Computed values

adsorbate-free Co(0001), N atom (bonded to 3 F, and to Co of the surface) of intact adsorbed NF3, surface concentration Γ = 1.19 nm⁻² | r2SCAN ΔSCF on r2SCAN+rVV10 geometries (remark: its lab check passed, but had no case like this; at best metastable, as a reacted form is lower) | EB(N 1s) (EF = 0, calibrated to one experimental line): 404.68 eV
nitrided SiO2 on Si0.75Ge0.25(110) strained to silicon, N atom (bonded to 3 Si at 1.69 to 1.78 Å; 0.0 Å from the defect's centre; 0.2 Å into the Si0.75Ge0.25 from the interface) at an N dangling bond (backed by two Si) (charge +1; 0.2 Å into the Si0.75Ge0.25 from the interface) in a stack | HSE06 ΔSCF (remark: atoms' shifts narrowly missed their lab check; one small model of the interface; the defect has rebonded away from its first site) | N 1s BE referenced to the Si0.75Ge0.25 VBM (calibrated to a single experimental peak): 397.78 eV
fluorinated monoclinic HfO2(001), with 7.6 bridging F per nm², N atom (bonded to 2 C and Hf) of intact adsorbed HfCp(NMe2)3, coverage 0.95 per nm² | r2SCAN ΔSCF on r2SCAN+rVV10 geometries (remark: its lab check passed, but had no case like this; one of several forms of this termination; the surface is metastable, as it has a lower form) | EB(N 1s) (adsorbate-free surface E_vac = 0, calibrated to one experimental line): 403.38 eV
hydroxylated α-cristobalite SiO2(101) (single silanols, 4.9 OH/nm²), N atom (in C7H14HfN3; bonded to 2 H, N and Hf) of the adsorbed product of the step O-Hf(C5H5)(NMe2)2* + N2H4 → O-Hf(C5H5)(NMe2)(NHNH2)* + HNMe2 (earlier: HfCp(NMe2)3 binds at O-H and loses NMe2 as HNMe2), surface concentration Γ = 0.61 nm⁻² | HSE06 ΔSCF on r2SCAN+rVV10 geometries (remark: its lab check passed, but had no case like this; the product may have lower forms) | EB(N 1s) (adsorbate-free surface E_vac = 0, calibrated to one experimental line): 406.80 eV
hydroxylated (-111) surface of monoclinic ZrO2 with 4.5 bridging OH groups per nm², N atom (bonded to 2 C and Zr) of intact adsorbed ZrCp(NMe2)3, surface concentration Γ = 0.75 nm⁻² | r2SCAN ΔSCF on r2SCAN+rVV10 geometries (remark: its lab check passed, but had no case like this; partly dissociated, with a bond stretched by over 18%; a bond of the surface opens) | EB(N 1s) (adsorbate-free surface E_vac = 0, calibrated to one experimental line): 401.90 eV
clean (110) surface of In0.5Ga0.5As, N atom (bonded to 2 H and N, and to Ga of the surface) of intact adsorbed N2H4, surface concentration Γ = 0.69 nm⁻² | HSE06 ΔSCF on r2SCAN+rVV10 geometries (remark: its lab check passed, but had no case like this; the alloy is an ordered stand-in) | EB(N 1s) (adsorbate-free surface E_vac = 0, calibrated to one experimental line): 405.73 eV
clean (10-10) surface of AlN, surface N atom (bonded to 3 Al, and to Si of the adsorbate; 0.1 Å above the adsorbate-free surface's top heavy atom; one of 2 alike) beside reacted trisilylamine (split into H7NSi3 (on N) and 2 × H (on Al)), surface concentration Γ = 1.08 nm⁻² | PBEsol ΔSCF on r2SCAN+rVV10 geometries (remark: its lab check passed, but had no case like this; other products may be lower) | EB(N 1s) (adsorbate-free surface E_vac = 0, calibrated to one experimental line): 402.33 eV | N 1s binding energy shift relative to the substrate peak: 0.98 eV
bare (10-10) β-Si3N4, surface N atom (bonded to 3 Si; 2.0 Å below the adsorbate-free surface's top heavy atom; one of 3 alike) beside intact adsorbed HNMe2, surface concentration Γ = 0.76 nm⁻² | r2SCAN ΔSCF on r2SCAN+rVV10 geometries (remark: its lab check passed, but had no case like this; a bond of the surface opens) | EB(N 1s) (adsorbate-free surface E_vac = 0, calibrated to one experimental line): 403.23 eV | N 1s binding energy shift relative to the substrate peak: -0.28 eV | initial-state N 1s chemical shift referenced to the substrate signal: -0.10 eV | N 1s core-level shift from the substrate line (final-state part only): -0.18 eV
bare cubic TaN(100), distorted, N atom (in C12H30N4W; bonded to 2 C and W) of reacted W(NtBu)2(NMe2)2 (split into C10H24N3W (on N and Ta) and C2H6N (on Ta)), coverage 0.65 per nm² | r2SCAN ΔSCF on r2SCAN+rVV10 geometries (remark: its lab check passed, but had no case like this; the thin slab distorts; the surface is metastable, as it has a lower form; the slab is probably too thin, so it may be 0.4 eV off; other products may be lower; the hole is probably overscreened in this small cell) | EB(N 1s) (EF = 0, calibrated to one experimental line): 398.81 eV | N 1s binding energy shift relative to the substrate peak: 0.39 eV | N 1s core-level shift from the substrate line (final-state part only): 1.11 eV
bare Cu(111), N atom (bonded to H, C and Si) of intact adsorbed SiH2(NHtBu)2, coverage 0.67 per nm² | r2SCAN ΔSCF on r2SCAN+rVV10 geometries (remark: its lab check passed, but had no case like this) | EB(N 1s) (EF = 0, calibrated to one experimental line): 398.29 eV
monoclinic-phase HfO2(010) capacitor with Mo(110) electrodes and 5.6 excess O atoms per nm², added N atom (bonded to 2 Mo at 1.90 to 2.54 Å and 2 Hf at 2.09 to 2.16 Å; 1.7 Å into the monoclinic HfO2(010) from the electrode's outer plane) at N on O's site (1.7 Å into the monoclinic HfO2(010) from the electrode's outer plane) in a stack | PBEsol ΔSCF on r2SCAN geometries (remark: atoms' shifts narrowly missed their lab check; one small model of the interface; the oxide's binding energies are probably too high) | N 1s core-electron binding energy (CEBE) from the Fermi level, with one-line calibration to experiment: 396.28 eV
bare Pt(111), N atom (in H3NSi3; bonded to 3 Si, and to Pt of the surface) of reacted trisilylamine (split into H3NSi3 (on Pt) and 6 × H (on Pt)), coverage 0.94 per nm² | RPBE ΔSCF on r2SCAN+rVV10 geometries (remark: its lab check passed, but had no case like this; other products may be lower) | EB(N 1s) (EF = 0, calibrated to one experimental line): 397.04 eV